{"formula": "Mo2RuNi", "sg": "I4/mmm", "xc": "MACE-MPA-0 (machine-learned potential)", "polycrystalline shear modulus in the Voigt-Reuss-Hill approximation [GPa]": 99.41, "E_VRH [GPa]": 263.4, "ΔE relative to P4/mmm [meV per atom]": -17.65, "ν_VRH": 0.325, "longitudinal sound velocity v_l (polycrystalline) [km s⁻¹]": 6.083, "polycrystalline transverse sound velocity [km s⁻¹]": 3.099}